Computed values

chain-C6 adsorbed on Ru(10-15), chain-C6: a chain of bare carbon atoms; optB88-vdW//rev-vdW-DF2 (remark: the same calculation in rev-vdW-DF2 missed its lab check); energy of formation from CH4(g) and H2(g): 8.05 eV
F occupying the oxygen site in amorphous 1:1:2 In-Ga-Zn oxide, O position, pre-defect bond distances (Å): 1.92 (Ga), 1.94 (Zn), 2.03 (Zn), 2.20 (In), E_C − E_F = 0, ref. ½F2 and ½O2; HISS (remark: a learned potential made the glass; not checked against measurements; one site in one model; the ion has left its site, so it's more like an interstitial near a neutral vacancy; includes a lasting rearrangement of the glass); formation energy in charge state -1: 0.91 eV
cyclo-SiSiSi_ads at the Rh(211) surface; r2SCAN+rVV10//rev-vdW-DF2 (remark: the same calculation in rev-vdW-DF2 missed its lab check; an adsorbate's atoms are at most weakly bonded to each other; some starts fell apart, so it may be short-lived; the slab's lower magnetic state isn't used); energy of formation from SiH4(g) and H2(g): -3.32 eV
N on O's site in amorphous In-Ga-Zn oxide (In:Ga:Zn = 10:1:1), at an O site originally bonded to Zn at 2.03 Å, In at 2.13 Å, In at 2.16 Å, In at 2.37 Å, Fermi level at the conduction band minimum, against ½N2 and ½O2; DD-PBE0 (remark: a learned potential made the glass; not checked against measurements, and a related check on crystals missed; a single hole may be bound too weakly; one site in one model); formation energy in charge state 0: 4.56 eV
BN(CH3)2 adsorbate on Mo(321); rev-vdW-DF2 (remark: this method missed its lab check); formation energy referenced to gas-phase BH3, NH3, CH4 and H2: -1.43 eV
SiN(CH3)2 adspecies on the Si termination of NiSi2(111); r2SCAN+rVV10//rev-vdW-DF2 (remark: the same calculation in rev-vdW-DF2 missed its lab check); formation energy referenced to gas-phase CH4, NH3, SiH4 and H2: 1.07 eV
Al(hfac) adsorbed on Ir(111), hfac: hexafluoroacetylacetonate; rev-vdW-DF2 (remark: this method missed its lab check); ΔE_f (vs. Al(s), H2O(g), CH4(g), HF(g), H2(g)): 6.01 eV
CCHC(CHC)CHC adsorbate on Ni(111); optB88-vdW//rev-vdW-DF2 (remark: the same calculation in rev-vdW-DF2 missed its lab check); energy of formation from CH4(g) and H2(g): 8.76 eV
one added water molecule (whole or as two hydroxyls) in amorphous In-Ga-Zn oxide (In:Ga:Zn = 1:4:1), at a site beside a void where it rests at charge 0 as two hydroxyls, with O bonded to Ga at 1.90 Å, Zn at 2.08 Å, In at 2.38 Å, and O bonded to Zn at 1.96 Å, Zn at 2.11 Å, In at 2.28 Å, Fermi level at the conduction band minimum, against water vapour; HSE06 (relaxed in HSE06) (remark: a learned potential made the glass; not checked against measurements, and a related check on crystals missed; without dispersion; one site in one model; includes a lasting rearrangement of the glass); formation energy in charge state 0: -0.53 eV
F interstitial in 5:1:6 (In:Ga:Zn) amorphous In-Ga-Zn oxide, site of a twofold-coordinated fluoride anion at charge -1, F–Zn and F–In distances of 1.99 and 2.06 Å respectively, Fermi energy at the conduction band edge, with respect to ½F2; DFT-r2SCAN (remark: a learned potential made the glass; not checked against measurements; one site in one model); formation energy in charge state -1: -2.88 eV
Al(Me-amd)Cl adsorbed on Al/Ir-terminated IrAl(110), Me-amd: N,N'-dimethylacetamidinate; r2SCAN+rVV10//rev-vdW-DF2 (remark: the same calculation in rev-vdW-DF2 missed its lab check); ΔE_f (vs. Al(s), CH4(g), NH3(g), HCl(g), H2(g)): 0.13 eV
F_O in a-InGaZnO4, O site with Ga–O = 1.83 Å and Zn–O = 1.93, 1.96 Å before defect formation, E_F = E_CBM, chemical potentials from ½F2 and ½O2; HISS (remark: a learned potential made the glass; not checked against measurements; one site in one model; the ion has left its site, so it's more like an interstitial near a neutral vacancy); formation energy in charge state -1: 0.47 eV
W(OH) adsorbate on W(110); r2SCAN+rVV10//rev-vdW-DF2 (remark: the same calculation in rev-vdW-DF2 missed its lab check); formation energy, ΔE_form, using solid W, H2O gas and H2 gas as references: -0.23 eV
Cl interstitial in 2:2:1 (In:Ga:Zn) amorphous In-Ga-Zn oxide, at a site where it relaxes in charge state -1 to a chloride ion with Cl–In bond lengths of 2.61, 2.62 and 2.90 Å, Fermi level at the CBM, relative to ½Cl2; DFT-r2SCAN (remark: a learned potential made the glass; not checked against measurements; one site in one model); formation energy in charge state -1: -0.63 eV
Ru(dmbd) adsorbed on Ru/Si-terminated CsCl-type RuSi(110), dmbd: 2,3-dimethylbutadiene; RPBE//rev-vdW-DF2 (remark: the same calculation in rev-vdW-DF2 missed its lab check); formation energy, ΔE_form, using solid Ru, CH4 gas and H2 gas as references: 6.71 eV
CH3CH(CH2)CH3 adsorbed on Al/Ni-terminated NiAl(110); RPBE//rev-vdW-DF2 (remark: the same calculation in rev-vdW-DF2 missed its lab check); energy of formation from CH4(g) and H2(g): 3.83 eV
CHC adsorbed on Si-terminated C49-TiSi2(021) (axes a < c < b); r2SCAN+rVV10//rev-vdW-DF2 (remark: the same calculation in rev-vdW-DF2 missed its lab check); energy of formation from CH4(g) and H2(g): 2.95 eV
N_O in a-In2O3, O site initially coordinated by four In (2.12, 2.12, 2.18, 2.25 Å), Fermi level at the CBM, chemical potentials from ½N2 and ½O2; HISS (remark: a learned potential made the glass; not checked against measurements, and a related check on crystals missed; a single hole may be bound too weakly; one site in one model); formation energy in charge state 0: 5.24 eV
CHCCH adspecies on the Si termination of CoSi2(111); r2SCAN+rVV10//rev-vdW-DF2 (remark: the same calculation in rev-vdW-DF2 missed its lab check); energy of formation from CH4(g) and H2(g): 4.46 eV
Si monovacancy near the SiO2/Si(001) interface (model 3), interface 2, 4.8 Å deep in Si, site with Si coordination number 4, μ_e at the VBM of Si, Si as the atomic reservoir; DFT-HSE06 (remark: one site in one model; not converged with the cell's size; not checked against measurements); defect formation energy in charge state +2: 3.56 eV
interstitial H2O (molecular or as 2 OH) in a-In-Ga-Zn-O with In:Ga:Zn = 2:1:1, mean over sites beside voids, Fermi level at the conduction band minimum, against water vapour; DFT-r2SCAN (remark: a learned potential made the glass; not checked against measurements, and a related check on crystals missed; without dispersion); formation energy (charge 0, as two hydroxyls): -1.20 eV; formation energy (charge 0, as a whole molecule): -0.68 eV
V_O near the Al2O3/GaN(0001) interface, 3.2 Å into amorphous Al2O3 from interface 2 (N face, (000-1), of GaN), site bonded to 3 Al, E_F at the GaN VBM, relative to O2 molecules; DFT-r2SCAN (remark: one site in one model; includes a wider rearrangement of the stack; not converged with the cell's size; a lower structure may be missing; not checked against measurements); defect formation energy in charge state +2: 2.08 eV
NH adsorbed on Si-terminated tetragonal MoSi2(112); rev-vdW-DF2 (remark: this method missed its lab check); energy of formation from NH3(g) and H2(g): -0.60 eV
N on O's site in amorphous In-Zn oxide (In:Zn = 5:1), at an O site originally bonded to In at 2.09 Å, In at 2.10 Å, In at 2.16 Å, Fermi level at the conduction band minimum, against ½N2 and ½O2; HISS (remark: a learned potential made the glass; not checked against measurements, and a related check on crystals missed; a single hole may be bound too weakly; one site in one model; may include the glass's own relaxation); formation energy in charge state 0: 5.22 eV
peroxide state of self-trapped holes (charge +2) in amorphous In-Zn oxide with cation ratio In:Zn = 2:1, on atoms within a few Å of an O site at the top of the valence band, originally bonded to Zn at 1.90 Å, Zn at 2.06 Å, In at 2.19 Å, In at 2.34 Å, Fermi level at the conduction band minimum, against the perfect film; HISS (remark: a learned potential made the glass; not checked against measurements, and a related check on crystals missed; one site in one model); formation energy in charge state +2: 2.94 eV
NH adsorbed on Al-terminated RuAl(100); RPBE//rev-vdW-DF2 (remark: the same calculation in rev-vdW-DF2 missed its lab check); energy of formation from NH3(g) and H2(g): 0.18 eV
Hf(HI)NI on Hf/N-terminated HfN(100); RPBE//rev-vdW-DF2 (remark: the same calculation in rev-vdW-DF2 missed its lab check; the program warned about an electronic state); formation energy referenced to solid Hf and gas-phase HI, NH3 and H2: -2.12 eV
CHCHCCO adsorbate on Cu(111); rev-vdW-DF2 (remark: this method missed its lab check); formation energy w.r.t. CH4(g) + H2O(g) + H2(g): 6.59 eV
Al(C2H5) adspecies on the Al termination of Al3Ti(110); RPBE//rev-vdW-DF2 (remark: the same calculation in rev-vdW-DF2 missed its lab check); formation energy, ΔE_form, using solid Al, CH4 gas and H2 gas as references: 1.18 eV
an O vacancy holding one H in amorphous In-Ga-Zn oxide (In:Ga:Zn = 3:2:1), mean over sites, Fermi level at the conduction band minimum, against ½O2 and ½H2; HSE06 (relaxed in HSE06) (remark: a learned potential made the glass; not checked against measurements); formation energy in charge state +1: 3.10 eV
Mo(NH2)Cp2 adsorbed on Mo/N-terminated β-Mo2N(001); r2SCAN+rVV10//rev-vdW-DF2 (remark: the same calculation in rev-vdW-DF2 missed its lab check); formation energy referenced to solid Mo and gas-phase CH4, NH3 and H2: 9.24 eV
Cl on O's site in amorphous In-Ga-Zn oxide (In:Ga:Zn = 2:1:2), at an O site originally bonded to Ga at 1.94 Å, Zn at 1.98 Å, Zn at 1.99 Å, In at 2.22 Å, Fermi level at the conduction band minimum, against ½Cl2 and ½O2; HISS (remark: a learned potential made the glass; not checked against measurements; one site in one model); formation energy in charge state +1: 2.54 eV